Calculated properties

[r2SCAN+rVV10] Ti₂CN₄ [C2/m]: ρ = 3.20 g/cc, energy above the convex hull of competing phases = 82 meV per atom, cohesive energy of the solid = 6.36 eV per atom
[r2SCAN+U+rVV10] VBi₂O₄ [P1̄]: ρ = 7.78 g/cc, energy above the convex hull of competing phases = 49 meV per atom, N(E_F) = 0.05 per eV per atom
[r2SCAN] AgGeF₃ [P1]: ρ = 5.44 g/cc, energy above the convex hull of competing phases = 37 meV per atom, cohesive energy of the solid = 3.79 eV per atom, N(E_F) = 0.05 per eV per atom
[r2SCAN] Fe₂₄AsS₂₃ [P4mm]: ρ = 3.80 g/cc, energy above the convex hull of competing phases = 13 meV per atom, cohesive energy of the solid = 4.33 eV per atom, N(E_F) = 0.24 per eV per atom
[r2SCAN] Zn₅La₄P [P1̄]: ρ = 6.19 g/cc, energy above the convex hull of competing phases = 27 meV per atom, cohesive energy of the solid = 3.29 eV per atom, N(E_F) = 0.77 per eV per atom
[r2SCAN+U+rVV10] GeW₂O₇ [P2₁]: ρ = 8.34 g/cc, energy above the convex hull of competing phases = 51 meV per atom
[r2SCAN+rVV10] Sn₂In₂O₅ [P2/c]: ρ = 6.44 g/cc, energy above the convex hull of competing phases = 87 meV per atom, cohesive energy of the solid = 4.57 eV per atom
[r2SCAN] AlFe₄Ge₂Si₄ [I4/mmm], non-spin-polarized: ρ = 5.78 g/cc, cohesive energy of the solid = 4.54 eV per atom, N(E_F) = 0.359 per eV per atom
[r2SCAN] SnGeSi₂ [P1̄], non-spin-polarized: ρ = 4.21 g/cc, N(E_F) = 0.09 per eV per atom
[r2SCAN] GaPtTi [P6₃/mmc]: ρ = 11.32 g/cc, energy above the convex hull of competing phases = 17 meV per atom, cohesive energy of the solid = 5.28 eV per atom, N(E_F) = 0.42 per eV per atom
[r2SCAN] RuSi₃ [P1̄]: ρ = 4.69 g/cc, energy above the convex hull of competing phases = 111 meV per atom, cohesive energy of the solid = 5.39 eV per atom, N(E_F) = 0.11 per eV per atom
[r2SCAN+rVV10] Ag15Ga10P13 [P3], no spin: ρ = 6.30 g/cc, cohesive energy of the solid = 3.49 eV per atom, N(E_F) = 0.137 per eV per atom